DFT results

Task: estimate the PBEsol ΔSCF on r2SCAN+rVV10 geometries result for a surface Hf atom (bonded to 6 O, and to O of the adsorbate; 1.5 Å below the adsorbate-free surface's top heavy atom; one of 2 alike) beside intact adsorbed Ti(OiPr)4 on hydroxylated monoclinic HfO2(-111), with 2.3 terminal OH and 2.3 bridging OH per nm² (coverage 0.57 per nm²) (remark: its lab check passed, but had no case like this; less sure for a transition metal in a compound).
Answer: Hf 4f7/2 BE shift from the substrate signal -0.04 eV